Calculated properties

1. SnGe2Si4 (P1, No. 1), Tl on the Sn site (Tl_Sn) (next to 1 Ge, 1 Si and 2 Sn), 1/4 substitution: LDA (remark: doubtful: it includes the strain energy of another functional's geometry) substitutional energy 0.5 eV
2. MgYAu2 (P63/mmc), Ag substituting for Mg, 1 in 8: HSE06 DOS near EF (about ±0.4 eV) 0.452 states/eV per atom
3. LiKS (P63/mmc, No. 194): BEEF-vdW E_f -1.3 eV per atom
4. PtHfSe3Te (C2/m, No. 12), free-standing 2D crystal, 1 layer thick: r²SCAN+D3(BJ) average nearest-neighbour interatomic distance 2.571 Å, separation of the outermost nuclei along the surface normal 3.397 Å, unit-cell parameter a 3.759 Å, b lattice parameter 6.253 Å
5. Y6SbTe3S2 (C2/m, No. 12): HSE06 DOS near EF (about ±0.4 eV) 0.346 states/eV per atom
6. Ge5Si(010) slab (P21/m, No. 11), film thickness: 4.0 Å, termination: H: HSE06 nucleus-to-nucleus film thickness excluding hydrogen atoms 1.954 Å, closest contact distance among atoms other than hydrogen 2.382 Å
7. B27 TiSi(110) slab, 7.9 Å thin film: PBEsol DOS near EF (about ±0.2 eV) 0.662 states/eV per atom
8. GaHf2As3 (P-4m2, No. 115), Al on the Ga site (Al_Ga), 1/8 substitution: r²SCAN unit-cell parameter a 3.669 Å, lattice constant c 8.244 Å, average bond length at the dopant site (8 nearest neighbors) 2.745 Å, volumetric strain based on volume per atom 0.064 %
9. Sn2Ni2Cu3Ag(11-20) slab (R-3m, No. 166), 6.4 Å thin film: PBEsol surface energy 1.2 J/m²
10. RbK2PtO4 (I-4m2): WC (remark: doubtful: it includes the strain energy of another functional's geometry) E_f -1.2 eV per atom
11. ZnAl3 (C2/m), In substituting for Zn, 1 in 9: r²SCAN unit-cell parameter a 4.904 Å, b lattice parameter 2.823 Å, lattice constant c 9.313 Å, average bond length at the dopant site (12 nearest neighbors) 2.886 Å, volumetric strain based on volume per atom 1.857 %
12. AlNi4PdP (P4/mmm, No. 123), Co on the Pd site (Co_Pd), 1/4 substitution: HSE06 (remark: doubtful: the average over energy may be far from the value at the Fermi level itself, and can even change the other way) DOS near EF (about ±0.4 eV) 0.185 states/eV per atom
13. Sc2IrO6 (P42/mnm), Yb substituting for Sc, 1 in 8: PBEsol substitutional energy 1.3 eV
14. 15R-ZnS, Sb on the Zn site (Sb_Zn) (site 2 of 5), doped with 5% antimony: r²SCAN0 net spin magnetic moment per cell 1 μ_B, maximum spin magnetic moment on a single atom 0.328 μ_B
15. Al5RhNi4 (P4/mmm, No. 123): PBEsol DOS near EF (about ±0.4 eV) 0.415 states/eV per atom
16. FeZr3(100) slab (Cmcm, No. 63), 8.1 Å thin film: r²SCAN+rVV10 DOS near EF (about ±0.2 eV) 0.948 states/eV per atom, spin polarization near the Fermi level -8.27 %, maximum spin magnetic moment on a single atom 2.636 μ_B
17. In5AsSb4 (Cm), (010) surface, 6.8 Å film: r²SCAN surface energy 0.5 J/m²
18. PdGeSe3 (C2/m, No. 12), Sb on the Se site (Sb_Se) (site 1 of 3), 1/18 substitution: rVV10 substitutional energy 1.0 eV
19. HfSeTe (P-3m1, No. 164), free-standing 2D crystal, 1 layer thick: SevenNet-0 (machine-learned potential) (remark: doubtful: it includes the strain energy of another functional's geometry) E_f -1.1 eV per atom
20. CrMo4V8(110) slab (C2/m, No. 12), 7.6 Å thin film: HSE03 WF 3.9 eV
21. Zr2Hf2N3 (P-1, No. 2), O on the N site (O_N) (next to 2 Hf and 4 Zr), 1/12 substitution: r²SCAN unit-cell parameter a 3.248 Å, b lattice parameter 5.533 Å, lattice constant c 5.630 Å, average bond length at the dopant site (6 nearest neighbors) 2.322 Å, volumetric strain based on volume per atom -0.071 %
22. Pb5Sn3S8 (Pmm2), neutral Sn-on-Pb antisite (site 1 of 4), 32-atom cell: SCAN0 (remark: doubtful: the cells may differ in a second way, such as a distortion that only some of them made, so their differences needn't come from the stated change) computed largest eigenvalue gap in the neighborhood of the Fermi level 1.183 eV, computed HOMO-LUMO gap 1.183 eV
23. Ag2BaSiSe2Te2 (C2, No. 5), neutral Si vacancy (V_Si), 32-atom supercell, elemental reference states: r²SCAN formation energy 2.5 eV
24. Ga4CuPt3Ca2 (P-4m2, No. 115): PBEsol DOS near EF (about ±0.4 eV) 0.478 states/eV per atom
25. Pt8Ag (P-31m), (0001) surface, 20.4 Å film: SevenNet-l3i5 (machine-learned potential) surface energy 1.3 J/m²
26. In3RuY (Pm-3m, No. 221), Pt on the Ru site (Pt_Ru), 1/6 substitution: MACE-MPA-0 (machine-learned potential) substitutional energy -1.2 eV
27. MgCaP2Te5Se (P1, No. 1): HSE06+D3 alloy formation enthalpy from the R3 parent compounds CaMgP2Se6 and CaMgP2Te6 5.451 meV/atom
28. ZrCuNaS3 (Cmcm, No. 63), Co on the Cu site (Co_Cu), 1/6 substitution: r²SCAN net spin magnetic moment per cell 2 μ_B, maximum spin magnetic moment on a single atom 1.803 μ_B
29. CoSb2O3Br2 (P-1, No. 2), free-standing 2D crystal, 1 layer thick: PBEsol+DMFT (remark: not the ground state) largest long-lived d-shell local moment in the paramagnetic state 2.866 μ_B, largest instantaneous d-electron local moment 2.891 μ_B
30. Ag3Al5 (P2/m), neutral Al vacancy (next to 4 Ag and 8 Al), 32-atom cell, Ag-rich: optB88-vdW (remark: doubtful: it includes the strain energy of another functional's geometry) formation energy 0.4 eV
31. ZrGeSeTe3 (Cmc21, No. 36), free-standing 2D crystal, 1 layer thick: LDA ionization energy 5.0 eV
32. Cr2ZnTe4 (Fd-3m, No. 227): PBEsol DOS near EF (about ±0.4 eV) 0.233 states/eV per atom, spin polarization near the Fermi level 51.44 %, maximum spin magnetic moment on a single atom 3.008 μ_B